At the r²SCAN+rVV10 level, the Sn(Mo) defect in 3R-MoS₂ (space group R3m) shows a Q_Bader(Sn), q = 0 of 1.60 e, a Q_Bader(Sn), q = -1 of 1.61 e and a Q_Bader(Sn), q = -2 of 1.62 e.

At the r²SCAN level, the Sn(Si) defect in 4H-SiC (on the 2b site with 4 C neighbours at a mean 1.89 Å) shows a Q_Bader(Sn), q = 0 of 1.60 e.

According to r²SCAN+rVV10, a top Sn atom (originally bonded to 6 F) carrying 2 py (py = pyridine) on SnF₄ (001) (1.65 nm² cell) (remark: a state may be metastable) has a q_Bader(Sn) of 2.71 e, a total Bader charge of the ligands of 0.49 e, an outward displacement Δz of the tin atom of 0.41 Å, a shortest Sn–surface bond length of 2.00 Å and a remaining back-bond count of the Sn atom to the surface of 4.

At the r²SCAN+rVV10 level, a top Sn atom (originally bonded to 5 O and 1 F) carrying 3 H (the surface has 3 F fewer) on rutile SnO₂(110) fluorinated to a coverage of 9.3 F atoms/nm² (1.29 nm² cell) (remark: a state may be metastable; sensitive to the slab's thickness) shows a q_Bader(Sn) of 1.67 e, a total Bader charge of the ligands of -0.87 e, an outward displacement Δz of the tin atom of 2.24 Å, a shortest Sn–surface bond length of 2.11 Å and a remaining back-bond count of the Sn atom to the surface of 1.

According to r²SCAN+rVV10, the Sn(As) defect in zinc-blende InAs has a Q_Bader(Sn), q = -1 of -0.30 e.

At the r²SCAN level, the Sn(Sc) defect in cubic Sc₂O₃ (on the 8a site with 6 O neighbours at a mean 2.12 Å) shows a Q_Bader(Sn), q = +1 of 2.57 e and a Q_Bader(Sn), q = -1 of 1.44 e.

At the r²SCAN+rVV10 level, the Sn(S) defect in tungstenite (WS₂) (space group P6₃/mmc) shows a Q_Bader(Sn), q = +1 of 0.76 e, a Q_Bader(Sn), q = -1 of 0.41 e and a Q_Bader(Sn), q = -2 of 0.28 e.

At the r²SCAN+rVV10 level, Sn on Zn's site in ZnTe (space group F-43m) shows a Q_Bader(Sn), q = +2 of 0.83 e, a Q_Bader(Sn), q = +1 of 0.73 e, a Q_Bader(Sn), q = 0 of 0.68 e and a Q_Bader(Sn), q = -2 of 0.35 e.